Boltzmann equation in r²SCAN gives MgPtO3 (space group R3c) (temperature: 500, grain: 100) an orientation-averaged phonon thermal conductivity at 500 K from r²SCAN Boltzmann transport calculations of 20.13 W/mK, a lowest principal lattice thermal conductivity at 500 K from the phonon Boltzmann equation with r2SCAN force constants of 18.65 W/mK, a highest-to-lowest directional ratio of lattice thermal conductivity κ$_l$ at 500 K obtained by solving the BTE with r2SCAN force constants of 1.24, a r2SCAN Boltzmann-equation mean phonon linewidth relative to frequency at 500 K of 1.09 %, a relative coherence contribution to the lattice thermal conductivity at 500 K (BTE, r2SCAN) of 1.55 % and a direction-averaged κ$_L$ (r2SCAN, phonon BTE, 500 K, grain size 100 nm) of 11.34 W/mK.